Calculated properties

bare TiN(100), inhibitor layer of (dimethylamino)dimethyl(octyl)silane (bound by SiMe2(nOct)(NMe2) → SiC12H28N* + ½ H2), 1.78 nm² cell
functional: RPBE//r2SCAN+rVV10
remark: r2SCAN+rVV10 missed its lab check on layers' densities and losses; this layer may not form
saturation coverage (until sites run out or further molecules gain over 0.5 eV less than the first): 1.7 molecules per nm²